Crystal; Space group; System; Functional; Remark; Result
Ga₂SiSe(1 1 0) slab; I-42d, #122; thickness t = 10.0 Å; HISS; doubtful: it includes the strain energy of another functional's geometry; surface energy σ 0.77 J/m2
lithium thallium selenide LiTlSe₂; I-42d, #122; -; HSE06; -; calculated bandgap 1.69 eV
TiNi₂Ga intermetallic; P4/mmm, #123; -; LDA; -; "N(E) within ~0.2 eV of EF 0.810 states/eV per atom; mean Fermi speed 2.641 10⁵ m/s"
lanthanum nickel titanium oxide La₂NiTiO₆; R-3, #148; (11-20) surface, thickness t = 5.6 Å; r²SCAN; not the ground state; net spin moment 0.20 μB per atom
strontium thorium bromide SrThBr₆; -; I replacing Br (next to 2 Th) in a sheet, 1 out of 24; GGA-PBEsol; -; electron affinity (EA) 4.03 eV
barium tantalum selenide BaTaSe₃; P6₃/mmc, #194; (10-10) surface, thickness t = 12.3 Å; r²SCAN; -; "mean nearest-neighbour (NN) spacing 2.756 Å; extent of the slab's atomic coordinates along the surface normal 10.64 Å; minimum interatomic distance 2.587 Å"
Sn₃Sb₂Se₆; P-31m, #162; -; GGA-PBEsol; -; "N(E) within ~0.4 eV of EF 0.184 states/eV per atom; VRH shear modulus G 18.46 GPa; polycrystalline Young's modulus (Hill) 48.36 GPa; stiffness matrix element C11 53.69 GPa; stiffness matrix element C12 28.83 GPa; stiffness matrix element C13 35.76 GPa"
YV₆Sn₆ intermetallic; P6/mmm, #191; Ga replacing Sn (6-fold site), 1 out of 18; r²SCAN+SOC; -; N(E) within ~0.4 eV of EF 0.583 states/eV per atom
magnesium silicide Mg₂Si; P4/nmm, #129; (1 0 0) surface, thickness t = 8.3 Å; mBEEF; -; N(E) within ~0.2 eV of EF 0.134 states/eV per atom
Ti2Ir5Rh; I4/mmm; -; optPBE-vdW; -; E_form -0.72 eV/atom
potassium lithium oxide KLiO; Cmce, #64; (0 1 0) surface, thickness t = 9.5 Å; r²SCAN+D4; -; surface energy σ 1.04 J/m2
Sr2SnSb2; P4/mbm; (100) surface, 12.3 Å film; HSE06; doubtful; N(E) within ~0.2 eV of EF 0.179 states/eV per atom
In₇P₅Sb₂; Cm, #8; Zn replacing In (site 6 of 7), 1 out of 21; GGA-PBEsol; doubtful; "total spin moment per cell 0.210 Bohr magnetons; maximum site-projected spin moment 0.027 Bohr magnetons"
LaCu2Sb2; Cmme; Cd substituting for Sb (4-fold site), 1 in 12; r²SCAN-L; -; N(E) within ~0.4 eV of EF 0.268 states/eV per atom
copper iridium sulfide CuIrS₂; P2/m, #10; -; r²SCAN; -; E_form -0.35 eV/atom
Ga₂Se₂Te; I4₁md, #109; Al replacing Ga, 1 out of 12; r²SCAN; -; "lattice parameter a 7.336 Å; c-axis lattice parameter 10.81 Å; ⟨d⟩ from the doped site to its 4 NNs 2.468 Å; relative change in volume per atom -0.166 %"